First-principles data

Within harmonic transition-state theory on optB88-vdW//rev-vdW-DF2, the reaction SiCl4* → SiCl3* + Cl* on Si-terminated TaSi2(10-12) precovered with 6.5 CH3O per nm² (1.53 nm² cell) (remark: the same calculation in rev-vdW-DF2 missed its lab check on clean surfaces' barriers; the barrier may be too high, as the path starts above the reactants' lowest state; the surface itself rearranges; the layer rearranges into a higher form than its reference, and a lower one may exist; the barrier may be too low, as DFT didn't follow the whole path; may be too fast, as any rise to the separated fragments isn't counted) is found to have a 200 °C forward rate constant, log10(k/s⁻¹) of 0.3, a 300 °C forward rate constant, log10(k/s⁻¹) of 2.6, a 400 °C forward rate constant, log10(k/s⁻¹) of 4.2 and a decadic logarithm of the reactive sticking coefficient at 300 °C in the absence of blocking by the layer of -9.7.

Al(C2H5)2Cl(ads) → Al(C2H5)2(ads) + Cl(ads) on Al-terminated Ni2Al3(10-11) was studied in harmonic transition-state theory on r²SCAN+rVV10//rev-vdW-DF2 (remark: the same calculation in rev-vdW-DF2 missed its lab check on barriers), where its 200 °C forward rate constant, log10(k/s⁻¹) equals 9.8, its 300 °C forward rate constant, log10(k/s⁻¹) equals 10.2, its 400 °C forward rate constant, log10(k/s⁻¹) equals 10.4, its log10(k_rev/s⁻¹) at 300 °C, per site at unit coverages equals 7.8 and its log10 of the reactive sticking probability at 300 °C equals 0.0.

the reaction Ir(C2H4)2(Cp)* → Ir(C2H4)2* + (Cp)* on Ir(111) precovered with 7.4 O per nm² (slab area 1.61 × 10⁻¹⁴ cm² per cell) was studied in harmonic transition-state theory on rev-vdW-DF2 (remark: this method missed its lab check on clean surfaces' barriers; the barrier may be far too high, as the path may not begin at the reactant's lowest pose; DFT didn't follow the whole path; may be too fast, as any rise to the separated fragments isn't counted), where its 200 °C forward rate constant, log10(k/s⁻¹) equals -4.0, its 300 °C forward rate constant, log10(k/s⁻¹) equals -1.0 and its 400 °C forward rate constant, log10(k/s⁻¹) equals 1.2.

Within harmonic transition-state theory on r²SCAN+rVV10//rev-vdW-DF2, Al(CH3CH(CH2)CH3)F2(ad) dissociation to AlF2(ad) + CH3CH(CH2)CH3(ad) over NiAl(100) (Al termination) (remark: the same calculation in rev-vdW-DF2 missed its lab check on barriers) is found to have a 200 °C forward rate constant, log10(k/s⁻¹) of 4.9, a 300 °C forward rate constant, log10(k/s⁻¹) of 6.3, a 400 °C forward rate constant, log10(k/s⁻¹) of 7.2, a log10(k_rev/s⁻¹) at 300 °C, per site at unit coverages of 6.8 and a log10 of the reactive sticking probability at 300 °C of 0.0.

Within harmonic transition-state theory on r²SCAN+rVV10//rev-vdW-DF2, the reaction cyclo[CCCHCHCHCH]* → cyclo[CCCCHCHCH]* + H* on Si-terminated tetragonal WSi2(112) precovered with 14.5 Si per nm² (slab area 1.24 × 10⁻¹⁴ cm² per cell) (remark: the same calculation in rev-vdW-DF2 missed its lab check on clean surfaces' barriers; the surface itself rearranges; an adsorbed state may be short-lived; the barrier may be far too high, as the path may not begin at the reactant's lowest pose; the search may have missed a lower arrangement of the layer) is found to have a 200 °C forward rate constant, log10(k/s⁻¹) of -10.9, a 300 °C forward rate constant, log10(k/s⁻¹) of -6.8 and a 400 °C forward rate constant, log10(k/s⁻¹) of -3.9.

Within harmonic transition-state theory on optB88-vdW//rev-vdW-DF2, the reaction Al(CH3)* + H* → Al* + CH4* on Pt(111) (remark: the same calculation in rev-vdW-DF2 missed its lab check on barriers) is found to have a log₁₀(k1/s⁻¹), forward step, per site with θ = 1 for each adsorbed reactant, T = 200 °C of -3.8, a log₁₀(k1/s⁻¹), forward step, per site with θ = 1 for each adsorbed reactant, T = 300 °C of -1.0, a log₁₀(k1/s⁻¹), forward step, per site with θ = 1 for each adsorbed reactant, T = 400 °C of 1.0 and a log10(k_rev/s⁻¹) at 300 °C, per site at unit coverages of 3.9.

Within harmonic transition-state theory on rev-vdW-DF2, the reaction Si2Cl6* → SiCl2SiCl3* + Cl* on Si-terminated tetragonal MoSi2(112) precovered with 4.8 I per nm² (1.24 nm² cell) (remark: this method missed its lab check on clean surfaces' barriers; the barrier may be too high, as the path starts above the reactants' lowest state; the surface itself rearranges; the layer rearranges into a higher form than its reference, and a lower one may exist; may be too fast, as any rise to the separated fragments isn't counted) is found to have a 200 °C forward rate constant, log10(k/s⁻¹) of -8.2, a 300 °C forward rate constant, log10(k/s⁻¹) of -4.7, a 400 °C forward rate constant, log10(k/s⁻¹) of -2.3 and a decadic logarithm of the reactive sticking coefficient at 300 °C in the absence of blocking by the layer of -18.7.

dissociation of adsorbed AlH(CH3)2 into Al(CH3)2* and H* on Al-terminated RuAl(100) bearing 2.5 acetylacetonate per nm² (1.61 nm² cell, acac: acetylacetonate) was studied in harmonic transition-state theory on RPBE//rev-vdW-DF2 (remark: the barrier may be too high, as the path starts above the reactants' lowest state; the layer rearranges into a higher form than its reference, and a lower one may exist), where its 200 °C forward rate constant, log10(k/s⁻¹) equals -2.1, its 300 °C forward rate constant, log10(k/s⁻¹) equals 0.7, its 400 °C forward rate constant, log10(k/s⁻¹) equals 2.6, its log10(k_rev/s⁻¹) at 300 °C, per site at unit coverages equals 5.0 and its decadic logarithm of the reactive sticking coefficient at 300 °C in the absence of blocking by the layer equals -14.8.

Within harmonic transition-state theory on RPBE//rev-vdW-DF2, the reaction Ru(CH2CHCHCH2)(CO)3* → Ru(CH2CHCHCH)(CO)3* + H* on Ru(0001) precovered with 10.1 O per nm² (1.59 nm² cell) (remark: a ligand is bound by another atom than usual; may be too fast, as any rise to the separated fragments isn't counted; the reactant is unbound in this method, so this means little) is found to have a 200 °C forward rate constant, log10(k/s⁻¹) of 1.3, a 300 °C forward rate constant, log10(k/s⁻¹) of 3.3 and a 400 °C forward rate constant, log10(k/s⁻¹) of 4.8.

dissociation of adsorbed OH into adsorbed H and O on Si-terminated Mo3Si(110) precovered with 11.8 O per nm² (slab area 1.35 × 10⁻¹⁴ cm² per cell) was studied in harmonic transition-state theory on RPBE//rev-vdW-DF2 (remark: the surface itself rearranges; the layer has a lower arrangement that the search missed; the layer rearranges into a higher form than its reference, and a lower one may exist), where its 200 °C forward rate constant, log10(k/s⁻¹) equals -6.1, its 300 °C forward rate constant, log10(k/s⁻¹) equals -2.9 and its 400 °C forward rate constant, log10(k/s⁻¹) equals -0.6.

Within harmonic transition-state theory on RPBE//rev-vdW-DF2, the reaction Mo(CH2CHCH2)Cp(CO)2* + O* → Mo(CH2CHCH2)(CO)2* + cyclo[CH(O)CHCHCHCH]* on Mo(110) precovered with 9.1 O per nm² (slab area 1.75 × 10⁻¹⁴ cm² per cell) (remark: the layer rearranges into a higher form than its reference, and a lower one may exist; the barrier may be too low, as DFT didn't follow the whole path; only an estimate, as no saddle converged; may be too fast, as any rise to the separated fragments isn't counted) is found to have a log₁₀(k1/s⁻¹), forward step, per site with θ = 1 for each adsorbed reactant, T = 200 °C of -25.0, a log₁₀(k1/s⁻¹), forward step, per site with θ = 1 for each adsorbed reactant, T = 300 °C of -18.1 and a log₁₀(k1/s⁻¹), forward step, per site with θ = 1 for each adsorbed reactant, T = 400 °C of -13.3.

Within harmonic transition-state theory on rev-vdW-DF2, the reaction Rh(EtCp)(cod)* → Rh(cyclo[CH2CH2CHCHCH2CHCHCH])(EtCp)* + H* on Rh(211) (cod: 1,5-cyclooctadiene) (remark: this method missed its lab check on barriers; an adsorbate's ring lies on the surface, and has nearly left its metal) is found to have a 200 °C forward rate constant, log10(k/s⁻¹) of 9.1, a 300 °C forward rate constant, log10(k/s⁻¹) of 9.8, a 400 °C forward rate constant, log10(k/s⁻¹) of 10.3 and a log10(k_rev/s⁻¹) at 300 °C, per site at unit coverages of -0.4.

the reaction NH3* + I* → NH2* + HI* on Al-terminated D023-ZrAl3(110) was studied in harmonic transition-state theory on RPBE//rev-vdW-DF2, where its log₁₀(k1/s⁻¹), forward step, per site with θ = 1 for each adsorbed reactant, T = 200 °C equals -7.6, its log₁₀(k1/s⁻¹), forward step, per site with θ = 1 for each adsorbed reactant, T = 300 °C equals -4.2, its log₁₀(k1/s⁻¹), forward step, per site with θ = 1 for each adsorbed reactant, T = 400 °C equals -1.8 and its log10(k_rev/s⁻¹) at 300 °C, per site at unit coverages equals 4.7.

Within harmonic transition-state theory on rev-vdW-DF2, the reaction Si3H8* → SiH3SiHSiH3* + H* on Ru/Si-terminated CsCl-type RuSi(110) precovered with 12.3 O per nm² (slab area 0.97 × 10⁻¹⁴ cm² per cell) (remark: this method missed its lab check on clean surfaces' barriers; the surface itself rearranges; the layer rearranges into a lower form than its reference; an adsorbed state may be short-lived; it may split as it lands; the layer has a lower arrangement that the search missed; the barrier may be too high, as the path starts above the reactants' lowest state; counts from the reactant's rearranged layer; the top may be too high, as its layer is in a higher form than the reactant's; the search may have missed a lower arrangement of the layer; may include a further rebuilding of the surface; a lower path, on which other bonds change too, may exist) is found to have a 200 °C forward rate constant, log10(k/s⁻¹) of 4.3, a 300 °C forward rate constant, log10(k/s⁻¹) of 5.6 and a 400 °C forward rate constant, log10(k/s⁻¹) of 6.5.

Within harmonic transition-state theory on r²SCAN+rVV10//rev-vdW-DF2, bond cleavage in SiClN(CH3)2* yielding N(CH3)2* and SiCl* on the Sc/Si-terminated (010) facet of ScSi (axes chosen so that c < a < b) (remark: the same calculation in rev-vdW-DF2 missed its lab check on barriers; further bonds break past the saddle) is found to have a 200 °C forward rate constant, log10(k/s⁻¹) of 5.8, a 300 °C forward rate constant, log10(k/s⁻¹) of 7.1 and a 400 °C forward rate constant, log10(k/s⁻¹) of 8.0.

the reaction HfH(NH2)CpCl2* → HfHCpCl2* + NH2* on Hf/N-terminated HfN(100) was studied in harmonic transition-state theory on r²SCAN+rVV10//rev-vdW-DF2 (remark: the same calculation in rev-vdW-DF2 missed its lab check on barriers), where its 200 °C forward rate constant, log10(k/s⁻¹) equals 4.1, its 300 °C forward rate constant, log10(k/s⁻¹) equals 5.6, its 400 °C forward rate constant, log10(k/s⁻¹) equals 6.6 and its log10(k_rev/s⁻¹) at 300 °C, per site at unit coverages equals 7.0.